{"formula": "ZrO2", "sg": "P42/nmc", "xc": "r2SCAN+rVV10", "theoretical electronic band gap [eV]": 4.6, "observed": "band gap = 5.8 eV (tetragonal)"}
{"formula": "BaSrHf2O6", "sg": "R3m", "case": "constrained to the BaSrTi2O6 lattice", "xc": "HSEsol", "theoretical electronic band gap [eV]": 5.2}